First-principles data

[r²SCAN] BaCoRuP2 (space group I-4m2): plasma frequency = 3.39 eV, rms electron group velocity at EF = 5.13 ×10⁵ m/s, ρ·λ = 23.0 ×10⁻¹⁶ Ω m², ωp,min = 2.19 eV, largest principal plasma frequency = 3.85 eV, resistivity scaling figure of merit ρλ for the best axis = 17.7 ×10⁻¹⁶ Ω m²
[r²SCAN] tetragonal MoMnAl2 (space group P4mm): plasma frequency = 2.47 eV, rms electron group velocity at EF = 3.22 ×10⁵ m/s, ρ·λ = 27.8 ×10⁻¹⁶ Ω m², ωp,min = 1.78 eV, largest principal plasma frequency = 2.76 eV, resistivity scaling figure of merit ρλ for the best axis = 23.2 ×10⁻¹⁶ Ω m²
[r²SCAN] monoclinic Ba2Rh2Si (space group C2/c): plasma frequency = 2.80 eV, rms electron group velocity at EF = 3.55 ×10⁵ m/s, ρ·λ = 24.3 ×10⁻¹⁶ Ω m², ωp,min = 1.86 eV, largest principal plasma frequency = 3.74 eV, resistivity scaling figure of merit ρλ for the best axis = 15.0 ×10⁻¹⁶ Ω m²
[r²SCAN] Ag3Zn4In (space group Pmma): plasma frequency = 7.53 eV, rms electron group velocity at EF = 12.5 ×10⁵ m/s, ρ·λ = 11.3 ×10⁻¹⁶ Ω m², ωp,min = 7.25 eV, largest principal plasma frequency = 7.96 eV, resistivity scaling figure of merit ρλ for the best axis = 10.7 ×10⁻¹⁶ Ω m²